{"compound": "Ag3Al5S9", "space_group": "C2", "method": "DD-r2SCANH with spin-orbit coupling", "excess of the least direct gap over the band gap by DD-r2SCANH [eV]": 0.04}
{"compound": "InLa3O6", "space_group": "R-3", "method": "DD-r2SCANH with spin-orbit coupling", "excess of the least direct gap over the band gap by DD-r2SCANH [eV]": 0.09}
{"compound": "KMgAs", "space_group": "P4/nmm", "method": "DD-r2SCANH with spin-orbit coupling", "excess of the least direct gap over the band gap by DD-r2SCANH [eV]": 0.04}
{"compound": "LaMgO6PbTa", "space_group": "R3", "method": "DD-r2SCANH with spin-orbit coupling", "excess of the least direct gap over the band gap by DD-r2SCANH [eV]": 0.07}